Q: What does GW (G₀W₀@HSE06) give for LiBaAs [P63/mmc]?
A: The calculated energy gap is 1.82 eV.

Task: estimate the HSE06 result for tetragonal MgSe [P4_2/mnm, No. 136].
Answer: calculated energy gap 3.62 eV
When MgSe (zinc blende, F-43m) is measured, the band gap is 4.05 eV (300 K).

Q: What does HSE12 give for HgGaBr [P3m1]?
A: The calculated energy gap is 0.77 eV.

Q: What does evGW@r2SCAN give for orthorhombic InGaS2Se [Cmc2_1, No. 36] (-2.25% [010] uniaxial strain, lateral dimensions fixed)?
A: The calculated energy gap is 2.73 eV.